DFT results

When trigonal AgAl₅ (#164) is calculated with r²SCAN, the interband ε2 at 0.5 eV is 171, the interband ε2 at 0.75 eV is 126, the interband ε2 at 1 eV is 90, the interband ε2 at 1.25 eV is 55, the interband ε2 at 1.5 eV is 37 and the interband ε2 at 2 eV is 32.